The (10-17) face of rhombohedral Ac<sub>4</sub>Ti<sub>3</sub>O<sub>12</sub> (R-3, no. 148) was studied in r²SCAN, where its specific surface energy equals 1.10 J m⁻².
Within r²SCAN, the (103) surface of Ba3Cu2ScInO5Te2 (I4mm) (remark: may be polar) is found to have a specific surface energy of 0.67 J m⁻².